Calculated properties

Sc2ZrNiCu2Al2Ga in Amm2 by vdW-DF3-opt1 => density of states within about 0.4 eV of the Fermi energy 0.572 states/eV per atom, ΔE_mix vs. Amm2 Sc2ZrNiCu2Al3 and Amm2 Sc2ZrNiCu2Ga3 -0.594 meV per atom
ordered Ta0.5Nb0.5C in P-6m2, C-site Si (next to 3 Nb and 2 Ta), substituted fraction x = 1/16 by DFT-LDA (remark: doubtful) => density of states within about 0.4 eV of the Fermi energy 0.392 states/eV per atom
Nb3V2C2N3 in P3m1, Nb-site Ta (site 1 of 3), substituted fraction x = 1/12 by optB88-vdW => density of states within about 0.4 eV of the Fermi energy 0.517 states/eV per atom
TaW7 in P-4m2, neutral W vacancy (site 3 of 3), 32-atom cell by r²SCAN => density of states within about 0.4 eV of the Fermi energy 0.552 states/eV per atom
Sc2Rh4ZnIn in C2/m by r2SCAN+SOC => density of states within about 0.4 eV of the Fermi energy 0.332 states/eV per atom
HfRu3C in Pm-3m, F substituting for C, 1 in 8 by r2SCAN+SOC => density of states within about 0.4 eV of the Fermi energy 0.527 states/eV per atom
Ti8C3N4 in C2/m by HSE => density of states within about 0.4 eV of the Fermi energy 0.241 states/eV per atom
Fe3PtN in R-3m by r2SCAN+rVV10 => density of states within about 0.4 eV of the Fermi energy 0.677 states/eV per atom, spin polarisation near the Fermi level -74.22 %, highest spin moment of any atom 2.750 μB
Ba2Nb5O9 in P4/mmm, O-site N (site 4 of 4), substituted fraction x = 1/18 by r²SCAN => density of states within about 0.4 eV of the Fermi energy 0.185 states/eV per atom
VRuNiGa in I-4m2, Ni-site Fe, substituted fraction x = 1/8 by r²SCAN => density of states within about 0.4 eV of the Fermi energy 0.646 states/eV per atom, spin polarisation near the Fermi level -3.08 %, net spin magnetization integrated over the cell 1.551 μB, highest spin moment of any atom 2.338 μB
YAu2Al4Si in P4/nmm, neutral Al on the Au site (8-fold site), 32 atoms per supercell by HSE03 => density of states within about 0.4 eV of the Fermi energy 0.215 states/eV per atom
ZrTiCu2Si4 in P4mm, neutral Ti vacancy, 32 atoms per supercell by r²SCAN => density of states within about 0.4 eV of the Fermi energy 0.393 states/eV per atom
Mg9InGa2 in P4/mmm, Ge substituting for Ga, 12.5% Ge by HSE03 => density of states within about 0.4 eV of the Fermi energy 0.359 states/eV per atom
Hf3ZrTaS10 in P3m1, Hf-site Nb (site 2 of 3), substituted fraction x = 1/9 by rVV10 => density of states within about 0.4 eV of the Fermi energy 0.308 states/eV per atom
HfZrCTe in P-3m1, neutral Hf on the Zr site, 32 atoms per supercell by HSE => density of states within about 0.4 eV of the Fermi energy 0.214 states/eV per atom
Ti2V4MoWSi4 in Cm by r²SCAN => density of states within about 0.4 eV of the Fermi energy 0.666 states/eV per atom, Hill shear modulus 51.68 GPa, Young's modulus E in the Hill approximation 142.1 GPa, ΔE_mix vs. Amm2 TiV2WSi2 and Amm2 TiV2MoSi2 0.059 meV per atom, Poisson's ratio νH in the Hill approximation 0.375, vL (polycrystal) 6.118 km s⁻¹
LaY2In6 in P6/mmm, neutral Y on the In site, 27 atoms per supercell by GGA-PBEsol => density of states within about 0.4 eV of the Fermi energy 0.488 states/eV per atom
CuAgO2 in I4122 by GGA-PBEsol => density of states within about 0.4 eV of the Fermi energy 0.512 states/eV per atom, Hill shear modulus 16.99 GPa, Young's modulus E in the Hill approximation 49.00 GPa, ΔE_mix vs. P42/mmc AgO and P42/mmc CuO 5.472 meV per atom, Poisson's ratio νH in the Hill approximation 0.442
Ba3Ir4Ge4 in I-42m, Ir-site Co, substituted fraction x = 1/12 by HSE => density of states within about 0.4 eV of the Fermi energy 0.451 states/eV per atom
Pt in Fm-3m by vdW-DF2 => density of states within about 0.4 eV of the Fermi energy 1.764 states/eV per atom
NbRu3Al2 in P4/mmm, neutral Al vacancy, 24-atom cell by HSE => density of states within about 0.4 eV of the Fermi energy 0.391 states/eV per atom
Nb2VAu in P4/mmm by HSE => density of states within about 0.4 eV of the Fermi energy 0.715 states/eV per atom
La2Y3ScTe6 in P-1, neutral interstitial La, 36 atoms per supercell by DFT-LDA => density of states within about 0.4 eV of the Fermi energy 0.678 states/eV per atom
PtPdSi in Pm, Ge substituting for Si (site 3 of 3), 1 in 12 by OFR2 => density of states within about 0.4 eV of the Fermi energy 0.222 states/eV per atom
Li2ScMnSe4 in P2/m, neutral Se vacancy (next to 3 Li, 2 Mn and 1 Sc), 32 atoms per supercell by r²SCAN => density of states within about 0.4 eV of the Fermi energy 0.144 states/eV per atom, spin polarisation near the Fermi level 99.37 %, net spin magnetization integrated over the cell 18 μB, highest spin moment of any atom 4.442 μB
SrSn4 in C2/c, Sn-site Pb (11-fold site), substituted fraction x = 1/24 by GGA-PBEsol => density of states within about 0.4 eV of the Fermi energy 0.468 states/eV per atom
LaPdGe2 in Cmcm by SCAN+rVV10 => density of states within about 0.4 eV of the Fermi energy 0.394 states/eV per atom
Mg12AuIn3 in P4/mmm, In-site Cd (site 1 of 2), substituted fraction x = 1/6 by WC (remark: doubtful) => density of states within about 0.4 eV of the Fermi energy 0.426 states/eV per atom
Ti7TaC4 in R3m, neutral N interstitial, 24 atoms per supercell by HSEsol => density of states within about 0.4 eV of the Fermi energy 0.348 states/eV per atom
Ba3MgY3Se8 in R-3m, Se-site P (6-fold site), substituted fraction x = 1/16 by r2SCAN+SOC => density of states within about 0.4 eV of the Fermi energy 0.165 states/eV per atom
pyrite-type ruthenium(IV) oxide, Ru-site Rh, substituted fraction x = 1/8 by r²SCAN => density of states within about 0.4 eV of the Fermi energy 0.464 states/eV per atom
WSi in P4/nmm, As substituting for Si, 1 in 16 by r2SCAN+SOC => density of states within about 0.4 eV of the Fermi energy 0.273 states/eV per atom